First-principles data

the gas-phase protolysis WCl5F + HF → WCl4F2 + HCl by PW6B95-D3(BJ)//ωB97X-D3(BJ) (remark: the same calculation in ωB97M-V missed its lab check on transition metals' reaction enthalpies) => ΔH_rxn at 298 K -28.5 kJ/mol
amorphous In-Zn oxide (In:Zn = 2:1), O atom (bonded to 3 In; 3.04 Å from the defect) at an O vacancy holding one H (charge +1; as H on metal; the missing O was bonded to 3 In; nearest metals In at 2.0 Å, In at 2.3 Å, In at 3.4 Å, In at 3.6 Å and In at 3.8 Å) by DFT-r2SCAN (remark: not checked against measurements; a learned potential made the glass; without the cell's charged background, about 0.2 eV higher per unit of positive charge; with the core hole its sign may differ) => initial-state O 1s binding energy relative to the average for oxygen in the defect-free film -0.30 eV, initial-state contribution to the O 1s binding energy shift, referenced to the same atom with no defect present -0.06 eV
Pd2Al3 (space group P-3m1), free-standing 0.84 nm thick (11-20) film, 4 atomic layers by DFT-r2SCAN (remark: this method missed its lab check on elements' work functions) => electron work function 4.74 eV
anatase (titania), nitrogen atom occupying an oxygen lattice site, spin-polarized, total moment 0 μB at charge state +1 and 1 μB at charge state 0, not the lowest-energy structure but a metastable one at charge state +1 by DFT-r2SCAN (remark: one charge is never the lowest (negative U); a lower electronic state was found; such energies were too low in their lab check) => vertical PL energy, conduction band electron captured by the defect at q = +1 1.74 eV
clean β-Si3N4(0001) surface, surface Si atom (bonded to 3 N, and to C of the adsorbate; 0.2 Å below the adsorbate-free surface's top heavy atom; one of 2 alike) beside adsorbed MgCp2 (with a ligand detached from its metal), adsorbate coverage of 0.67 per nm² by r²SCAN+rVV10 (remark: the surface is metastable, as it has a lower form; partly dissociated, with a bond stretched by over 18%; at best metastable, as a reacted form is lower) => shortest Si–N bond length 1.62 Å, longest Si–N bond length 1.84 Å, silicon–carbon bond distance to the adsorbate 1.93 Å
amorphous In-Ga-Zn oxide (In:Ga:Zn = 1:1:4), Zn atom (bonded to 4 O at 1.89 to 2.03 Å), defect-free, quenched sample 6 by LAK on r²SCAN geometries (remark: such values missed their lab check; a learned potential made the glass) => C_Q (e²qQ/h) of ⁶⁷Zn -18.9 MHz
wurtzite beryllia, In_i migration, path: the lowest for long-range travel, charge +1 by DFT-HSE06 (remark: not checked against measurements) => activation energy for migration 2.39 eV
amorphous In-Ga-Zn oxide (In:Ga:Zn = 1:3:6), O atom (of a hydroxyl; neighbours Ga at 1.89 Å (which has 4 O), Zn at 2.10 Å (5 O), Zn at 2.21 Å (4 O); H at 0.977 Å; 0.98 Å from the defect) at interstitial H (charge +1; as a hydroxyl; nearest metals Zn at 2.3 Å, Ga at 2.5 Å, Ga at 2.6 Å, Zn at 2.7 Å and Ga at 3.1 Å) by r²SCAN with half a core hole (remark: such values missed their lab check; a learned potential made the glass) => chemical shift of the O K absorption edge onset vs. the same atom with the defect absent 2.33 eV, O K-edge NEXAFS centroid shift referenced to the same atom without the defect 1.13 eV
gas-phase ion-pair formation e⁻ + SeMe(OtBu) → SeMe⁻ + OtBu⁺ (rearranged) + e⁻ by ωB97M-V//ωB97X-D3(BJ) (remark: not checked against measurements) => thermodynamic threshold energy at 0 K 6.43 eV
gaseous Mn(iPr-amd), name: (N,N'-diisopropylacetamidinato)manganese by G0W0@ωB97X-D3(BJ)//ωB97X-D3(BJ) (remark: not checked against measurements) => binding energy of occupied level 31 counted down from the HOMO, degenerate levels counted once 20.1 eV, binding energy of occupied level 32 counted down from the HOMO, degenerate levels counted once 22.3 eV, binding energy of occupied level 33 counted down from the HOMO, degenerate levels counted once 23.4 eV, binding energy of occupied level 34 counted down from the HOMO, degenerate levels counted once 23.4 eV, binding energy of occupied level 35 counted down from the HOMO, degenerate levels counted once 24.9 eV, binding energy of occupied level 36 counted down from the HOMO, degenerate levels counted once 26.7 eV
CoSi2(111) (Si/Co/Si trilayer termination) + 0.9 Br/nm² (adsorbed on the bare surface), removal of one surface atom as Co(g), 1.10 nm^2 surface supercell by r²SCAN+rVV10 (remark: not checked against measurements; an upper bound) => energy of removal at the most favourable site found, using surface ligands where any are needed 6.09 eV
H2O2* dissociation to 2 OH* on Ir(111) pre-covered with 9.7 O atoms/nm², cell cross-section 1.03 nm^2 by optB88-vdW//rev-vdW-DF2 (remark: not checked against measurements; the layer rearranges into a higher form than its reference, and a lower one may exist; the search may have missed a lower arrangement of the layer) => energy of reaction with all species adsorbed separately -1.66 eV
outward diffusion of H at the Si/Ti-terminated TiSi(210) surface, axes b < c < a, the most weakly bound atom of an adsorbed layer of 10.3 H atoms/nm² (10 per cell), with the others left on the surface, from its most stable site 2.15 to 4.3 Å deep to that up to 2.15 Å deep by BEEF-vdW on rescaled rev-vdW-DF2 geometries (remark: not checked against measurements; the saddle leads to a state with another adatom moved) => ZPE-uncorrected overall barrier 0.74 eV
isolated Al adatom on monolayer WSe2 under 1.5% biaxial tensile strain by rev-vdW-DF2 (remark: the same calculation in r2SCAN+rVV10 missed its lab check on metal adatoms; the program warned about an electronic state) => adsorption energy relative to the free atom (negative = bound) -1.083 eV
one Si atom on isolated graphene with one C6 ring removed and the dangling bonds of its 6 rim carbons each saturated by one F by rev-vdW-DF2 on r²SCAN+rVV10 geometries (remark: r2SCAN+rVV10 missed the one such barrier measured; a trap on the path costs more to leave; leaving the opening costs more; partly strain, at r2SCAN+rVV10's lattice constant) => barrier height for translocation through the sheet starting from where it lands 0.39 eV
orthorhombic Al1 Zr1 (space group Cmcm, #63), defect pair of an interstitial carbon atom and an aluminum vacancy, in a hole beside the vacant site by DFT-r2SCAN => defect relaxation volume (192-site supercell) -1.1 Å3, shortest defect–Al distance 2.10 Å, C defect to vacant-site-center distance 2.16 Å